Computed values

At the r2SCAN+rVV10 level, cubic Cu₃TaS₄(110) covered by body-centered cubic Nb(110) shows a minimum distance across the interface d_min of 2.36 Å and a dipole-induced potential shift at the interface of 1.00 eV.
According to r2SCAN+rVV10, scheelite-type CaWO₄(001) covered by tetragonal CoPt(001) has a minimum distance across the interface d_min of 1.99 Å and a dipole-induced potential shift at the interface of 0.452 eV.
At the r2SCAN+rVV10 level, tetragonal AlInAs₂(112) [zincblende (110)] covered by face-centered cubic Pt(110), fit 3 shows a minimum distance across the interface d_min of 2.35 Å and a dipole-induced potential shift at the interface of 0.885 eV.
According to r2SCAN+rVV10, C2/m CuAl(11-2) on Fm-3m ZrO2(110) has a minimum distance across the interface d_min of 1.81 Å and a dipole-induced potential shift at the interface of 2.48 eV.
According to r2SCAN+rVV10, monoclinic AlGa₃N₄(010) [wurtzite (11-20)] covered by cubic LiZn(111) has a minimum distance across the interface d_min of 1.82 Å and a dipole-induced potential shift at the interface of -1.61 eV.
At the r2SCAN+rVV10 level, tetragonal RuIn₃(001) covered by cubic TiN(100) shows a minimum distance across the interface d_min of 2.24 Å and a dipole-induced potential shift at the interface of -1.12 eV.
According to r2SCAN+rVV10, hexagonal ZnO(101̄0) covered by C49 ZrSi₂(010) has a minimum distance across the interface d_min of 1.71 Å and a dipole-induced potential shift at the interface of 0.757 eV.
According to r2SCAN+rVV10, cubic Si(111) covered by orthorhombic CsS(010) has a minimum distance across the interface d_min of 2.23 Å.
According to r2SCAN+rVV10, cubic RbI(100) covered by D0a Cu₃Al(001) has a minimum distance across the interface d_min of 2.86 Å and a dipole-induced potential shift at the interface of 1.31 eV.
According to r2SCAN+rVV10, Im-3m W(110) on Fm-3m BaO(100) has a minimum distance across the interface d_min of 1.83 Å and a dipole-induced potential shift at the interface of 3.13 eV.
According to r2SCAN+rVV10, tetragonal BPO₄(100) covered by fcc Cu(111) has a minimum distance across the interface d_min of 2.29 Å and a dipole-induced potential shift at the interface of 0.630 eV.
At the r2SCAN+rVV10 level, tetragonal InGaSb₂(112) [zincblende (110)] covered by A15 W(110) shows a minimum distance across the interface d_min of 2.64 Å and a dipole-induced potential shift at the interface of 0.305 eV.
At the r2SCAN+rVV10 level, orthorhombic PbO(100) covered by face-centered cubic Au(110), fit 2 shows a minimum distance across the interface d_min of 2.81 Å and a dipole-induced potential shift at the interface of 1.31 eV.
According to r2SCAN+rVV10, tetragonal CuGaTe₂(110) covered by tetragonal Ta₂Se(001) has a minimum distance across the interface d_min of 3.49 Å and a dipole-induced potential shift at the interface of -0.172 eV.
At the r2SCAN+rVV10 level, tetragonal Ba₄Sb₂O(001) covered by A15 Nb₃Au(100) shows a minimum distance across the interface d_min of 3.04 Å and a dipole-induced potential shift at the interface of 1.87 eV.
According to r2SCAN+rVV10, orthorhombic P(010) covered by cubic ZrIr₃(110) has a minimum distance across the interface d_min of 2.21 Å and a dipole-induced potential shift at the interface of 0.374 eV.